DFT results

* TiAl8 [I4/mmm]: LDA (remark: without LO-TO splitting) highest zone-center phonon 305 cm-1